When CH3 on a (2×2)-O overlayer at hcp hollows on Ru(0001), θ_O = 1/4 ML (coverage 0.99 × 10¹⁴ cm⁻², molecular state) is calculated with r2SCAN+rVV10 (remark: not checked against measurements), the adsorption energy (negative if bound) is -2.02 eV.
When SiMe3Cl adsorbed on amorphous Al2O3 with 7.2 OH per nm² (coverage 0.90 per nm², intact) is calculated with ωB97M-V//r2SCAN+rVV10 (remark: not checked against measurements; one small patch, and a learned potential made the glass; the surface is metastable, as it has a lower form; at best metastable, as a reacted form is lower in r2SCAN+rVV10), the adsorption energy (negative if bound) is -0.77 eV.
When AlEt3 adsorbed on bare rutile SnO2(110) (coverage 0.78 × 10¹⁴ cm⁻², molecular state) is calculated with r2SCAN+rVV10 (remark: not checked against measurements; the gap nearly closes, so it's sensitive to the cell and method; depends on the slab's thickness; counts from the monomer, though the vapour can be largely dimers; at best metastable, as a reacted form is lower in r2SCAN+rVV10), the adsorption energy (negative if bound) is -2.46 eV.
When GaMe3 adsorbed on bare monoclinic HfO2(001) (coverage 0.95 per nm², intact) is calculated with HSE06-D3//r2SCAN+rVV10 (remark: not checked against measurements; the surface is metastable, as it has a lower form), the adsorption energy (negative if bound) is -1.72 eV.
When O2 adsorbed on the α-cristobalite SiO2 (101) surface (4.9 single silanols nm⁻²) (coverage 0.61 × 10¹⁴ cm⁻², molecular state) is calculated with ωB97M-V//r2SCAN+rVV10 (remark: the same calculation in r2SCAN+rVV10 missed its lab check), the adsorption energy (negative if bound) is -0.14 eV.
When SiF4 adsorbed on CH3-terminated Si(111), with one CH3 on each top Si atom (coverage 0.87 × 10¹⁴ cm⁻², molecular state) is calculated with RPBE-D3//r2SCAN+rVV10 (remark: not checked against measurements), the adsorption energy (negative if bound) is -0.17 eV.
When atomic F adsorbed on Si-terminated NiSi2(111) is calculated with rev-vdW-DF2 (remark: this method missed its lab check), the adsorption energy (negative if bound) is -5.41 eV and the formation energy (against HF(g) and H2(g)) is -1.52 eV.
When HfCl4 adsorbed on bare GaN(10-10) (coverage 1.01 per nm², intact) is calculated with ωB97M-V//r2SCAN+rVV10 (remark: not checked against measurements), the adsorption energy (negative if bound) is -4.16 eV.
We ran rev-vdW-DF2 on AlCpI2 adsorbed on Al/Sc-terminated Al3Sc(111) (remark: this method missed its lab check) and found that its adsorption energy (negative if bound) is -2.46 eV and its formation energy (against Al(s), CH4(g), HI(g) and H2(g)) is 1.43 eV.
When HCl adsorbed on Al-terminated Al3Ti(110) is calculated with RPBE//rev-vdW-DF2 (remark: the same calculation in rev-vdW-DF2 missed its lab check), the adsorption energy (negative if bound) is -0.03 eV.
When hexafluorobutadiene adsorbed on TiN(111), with a full layer of NH in the places of the next N (coverage 1.08 per nm², intact) is calculated with vdW-DF2 (remark: not checked against measurements; an idealized termination), the adsorption energy (negative if bound) is -0.40 eV.
When the TMIn precursor adsorbed on a bare (110)-oriented In0.5Ga0.5As substrate (coverage 0.69 × 10¹⁴ cm⁻², molecular state) is calculated with RPBE-D3//r2SCAN+rVV10 (remark: the same calculation in r2SCAN+rVV10 missed its lab check; partly dissociated, with a bond stretched by over 18%; the alloy is an ordered stand-in), the adsorption energy (negative if bound) is -1.15 eV.
We ran rev-vdW-DF2//r2SCAN+rVV10 on NF3 on the bare surface of amorphous InGaZnO4 (coverage 0.86 × 10¹⁴ cm⁻², molecular state) (remark: not checked against measurements; one small patch, and a learned potential made the glass; at best metastable, as a reacted form is lower in r2SCAN+rVV10) and found that its adsorption energy (negative if bound) is -0.31 eV.
We ran r2SCAN+rVV10//rev-vdW-DF2 on chd adsorbed on Si-terminated tetragonal WSi2(112) (chd: 1,3-cyclohexadiene) (remark: the same calculation in rev-vdW-DF2 missed its lab check) and found that its adsorption energy (negative if bound) is -2.31 eV and its formation energy (against CH4(g) and H2(g)) is 5.08 eV.
We ran vdW-DF2 on CO2 adsorbate on the clean (110) surface of tungsten (coverage 0.88 × 10¹⁴ cm⁻², molecular state) (remark: the same calculation in r2SCAN+rVV10 missed its lab check; at best metastable, as a reacted form is lower in r2SCAN+rVV10) and found that its adsorption energy (negative if bound) is -0.94 eV.
We ran rev-vdW-DF2 on NiF2 adsorbed on Ni-terminated δ-Ni2Si(100) (axes b < a < c) (remark: this method missed its lab check; a pose with a barely broken bond is lower; some starts fell apart, so it may be short-lived) and found that its adsorption energy (negative if bound) is -2.93 eV and its formation energy (against Ni(s), HF(g) and H2(g)) is -0.37 eV.
We ran RPBE//rev-vdW-DF2 on Ir(acac)3 on Ir(111) with 23.6 preadsorbed B atoms per nm² (1.61 nm² cell, acac: acetylacetonate) (remark: the same calculation in rev-vdW-DF2 missed its lab check on clean surfaces; the search may have missed a lower arrangement of the layer) and found that its adsorption energy (negative if bound) is 0.04 eV and its change in adsorption energy from the clean surface (positive if weaker) is -1.49 eV.
When butane adsorbed on bare Cu(111) (coverage 1.14 per nm², intact) is calculated with vdW-DF2 (remark: the same calculation in r2SCAN+rVV10 missed its lab check), the adsorption energy (negative if bound) is -0.36 eV.
We ran vdW-DF2 on Ti(OMe)4 adsorbed on bare CoSi2(111), ending in a Si-Co-Si trilayer (coverage 0.91 × 10¹⁴ cm⁻², molecular state) (remark: not checked against measurements; counts from the monomer, though the vapour can be largely dimers) and found that its adsorption energy (negative if bound) is -1.13 eV.
When NO adsorbed on Al-terminated γ-TiAl(110) is calculated with r2SCAN+rVV10//rev-vdW-DF2 (remark: the same calculation in rev-vdW-DF2 missed its lab check; the slab's lower magnetic state isn't used), the adsorption energy (negative if bound) is -3.88 eV and the formation energy (against NH3(g), H2O(g) and H2(g)) is 0.58 eV.
We ran r2SCAN+rVV10 on Hf(NMe2)4 adsorbed on bare RuO2(110) (coverage 0.85 × 10¹⁴ cm⁻², molecular state) (remark: this method missed its lab check; partly dissociated, with a bond stretched by over 18%; the slab's magnetism is unchecked; the slab's magnetism is probably much exaggerated; at best metastable, as a reacted form is lower in r2SCAN+rVV10) and found that its adsorption energy (negative if bound) is -4.80 eV.
We ran ωB97M-V//r2SCAN+rVV10 on SiHCl3 adsorption on Ge(100)-2×1 with a single H on each atom of every dimer (coverage 0.78 × 10¹⁴ cm⁻², molecular state) (remark: not checked against measurements) and found that its adsorption energy (negative if bound) is -0.42 eV.
We ran HSE06-D3//r2SCAN+rVV10 on OH adsorbed on Si0.5Ge0.5(100), with OH on each dimer's Si and H on its Ge, on alternate sides of the row (coverage 0.82 per nm², intact) (remark: not checked against measurements; one random arrangement of the alloy; a bond of the surface opens) and found that its adsorption energy (negative if bound) is -3.02 eV.
We ran rev-vdW-DF2 on SiH4 adsorbed on the Cl-precovered Si-terminated C54-TiSi2(111) surface (7.3 Cl/nm²) (A = 1.36 nm²) (remark: this method missed its lab check on clean surfaces; the surface itself rearranges; the layer rearranges into a lower form than its reference; may include a further rebuilding of the surface) and found that its adsorption energy (negative if bound) is -0.28 eV.